Computed values

wurtzite MgSe [P63mc], +1.2% biaxial strain in the (11-20) plane | r2SCAN-L | volume 26 Å³ per atom
HgCP$_{2}$ [P2$_{1}$/c, monoclinic] | rVV10 | volume 24 Å³ per atom